DFT results

Within r2SCAN+rVV10, Y2Zn2Se5 (space group P42/nmc) is found to have a calculated least direct gap of 1.13 eV. Ni3VO5 (space group Pca21) was studied in r2SCAN+U, where its calculated least direct gap equals 1.61 eV. Within HSE06 hybrid DFT, AlTaO4 (space group I41md) is found to have a calculated least direct gap of 4.31 eV. MnTiO4 (space group I41md) was studied in r2SCAN+U, where its calculated least direct gap equals 1.37 eV.